When C on O's site next to Lu on Hf's site in monoclinic HfO2 (space group P21/c) (charge +3, at a 3-fold site of O, C1 symmetry) is calculated with RPBE at r2SCAN's lattice (remark: the structure may be metastable in r2SCAN), the average distance between the defect C atom and 2 neighboring O atoms is 1.330 Å. We ran r2SCAN meta-GGA on the C<sub>Si</sub>–C<sub>O</sub> complex in alpha-quartz SiO<sub>2</sub> (defect charge +1, C1 point symmetry) and found that its average C–O bond length (2 bonds) for the defect C atom closer to its nearest O is 1.281 Å, its length of the C-O bond (the defect's 3rd shortest) is 1.346 Å and its total magnetic moment (spin contribution) is 1 μ_B.